Simulation summary

titanium diboride (TiB2) (#141) was studied in r²SCAN, where its net magnetic moment equals 0.0 μB/atom.